DFT results

Compound, Symmetry, Method, Largest spin moment on one atom [μB]
Ni5AgF12, Cmmm, r2SCAN, 1.760